r2SCAN run on Li2NbTaO6 (R3) (remark: doubtful: it includes the strain energy of another functional's geometry) finished: enthalpy of formation = -2.80 eV/atom
PET-MAD-S 1.6 (machine-learned potential) run on In3NAsSb (P3m1), (0001) biaxial strain, ε = -0.8% finished: mean atomic volume = 25.2 Å^3/atom
SevenNet-0 (machine-learned potential) run on Li3Co2AgO6 (C2/m) (remark: without LO-TO splitting) finished: highest phonon wavenumber at q = 0 (without LO–TO splitting) = 483 cm-1
HSE06@PBE run on Al2Ga2P3As (Pm), +0.8% [100] uniaxial strain finished: calculated minimum direct band gap = 2.145 eV
PBE run on BiMn2SbO6 (Cm) finished: density of states within about 0.2 eV of the Fermi energy = 0.140 states/eV per atom, electron spin polarization in an energy window around EF = 100 %, maximum atom-resolved spin moment = 3.707 μB
r2SCAN run on TiW (Pm-3m) finished: mean atomic volume = 15.9 Å^3/atom
PBEsol run on B2 PdAl (Pm-3m), (110) biaxial strain, ε = -1% finished: minimum optical phonon frequency ω_min at the Γ point (imaginary modes negative) = 234.4 cm-1
PBE run on BiRuFe2O6 (R3), shear strain of +3.6% between the [0001] and [1-100] directions finished: density of states within about 0.2 eV of the Fermi energy = 0.487 states/eV per atom, electron spin polarization in an energy window around EF = -85.99 %, maximum atom-resolved spin moment = 3.622 μB, strain energy = 0.552 meV atom⁻¹, shearing stress = 0.943 GPa
PBEsol run on ZrN (P63/mmc) finished: ρ = 7.113 g/cm3, nearest-neighbor distance averaged over all atoms = 2.311 Å, lattice parameter a = 3.168 Å, c-axis length = 5.652 Å, mean bond length between the Zr site and its 6 nearest neighbours = 2.311 Å [measured: ZrN (phase not stated): density 7.09 g/cm³ (cubic)]
rev-vdW-DF2 run on B6N5P (Cm), (001) biaxial strain, ε = -1.5% (remark: doubtful: a label or description may not fit the structure that was computed) finished: lattice parameter a = 13.02 Å, c-axis length = 9.965 Å, ρ = 2.101 g/cm3, nearest-neighbor distance averaged over all atoms = 1.475 Å, shortest P nearest-neighbour distance = 1.834 Å, longest center-to-vertex distance in the P coordination polyhedron = 1.909 Å
MACE-MPA-0 (machine-learned potential) run on YScO3 (P63/mmc) finished: isotropic shear modulus μ (Hill approximation) = 63.95 GPa, Hill-averaged Young's modulus = 166.6 GPa, relative total energy (R-3 phase taken as zero) = -23.77 meV atom⁻¹, Poisson's ratio (Hill) = 0.302, aggregate compressional wave velocity VP = 7.195 km s⁻¹, transverse acoustic velocity vT in polycrystalline form = 3.831 km s⁻¹
revTPSS run on NaCrO2 (C2/m), (001) biaxial strain, ε = -4.5% (remark: doubtful) finished: me* = 1.63 m_e
PBE+D3(BJ) run on NbWMo2S8 (P3m1) finished: mean atomic volume = 17.6 Å^3/atom
MACE-MPA-0 (machine-learned potential) run on PbSnSTe (Pmm2) finished: minimum optical phonon frequency ω_min at the Γ point (imaginary modes negative) = -57.25 cm-1
LDA run on VNbS4 (P-6m2) finished: net spin moment = 0.00 μB/atom
MACE-MPA-0 (machine-learned potential) run on La2YSc3O9 (P3m1) (remark: without LO-TO splitting) finished: highest phonon wavenumber at q = 0 (without LO–TO splitting) = 607 cm-1
vdW-DF-C09 run on Al2Rh (P4/mmm) finished: enthalpy of formation = -0.63 eV/atom
PET-OMat-S (machine-learned potential) run on Al5GaN6 (P31m) finished: isotropic shear modulus μ (Hill approximation) = 121.7 GPa, Hill-averaged Young's modulus = 300.5 GPa, second-order elastic constant C11 = 368.6 GPa, second-order elastic constant C12 = 122.0 GPa, second-order elastic constant C13 = 87.59 GPa, second-order elastic constant C33 = 367.6 GPa
rigid-ion Morse (force field) run on TiSi2O6 (C2), (001) biaxial strain, ε = -3% finished: strain energy = 5.705 meV atom⁻¹, ⟨σ∥⟩ (tension positive) = -2.230 GPa
LDA run on BiGaSeTe2, 2D form, in the BiSbSeTe2 lattice finished: ionization potential (IP) = 5.47 eV
PBE run on GaAlNAs (P2221) finished: ρ = 4.648 g/cm3, nearest-neighbor distance averaged over all atoms = 2.116 Å
PBEsol run on HfVSe4, 2D form, -1% uniaxial strain along the shortest lattice vector finished: net spin moment = 0.19 μB/atom
PBEsol+D3(BJ) run on AlBP2 (P-4m2) finished: calculated minimum direct band gap = 0.539 eV
r2SCAN run on TaN (I41md), (001)-plane biaxial strain: +2%, cell clamped out of plane finished: calculated band gap = 0.80 eV [measured: unstrained TaN (ε, hexagonal B35): band gap 0 eV (a metal, no gap)]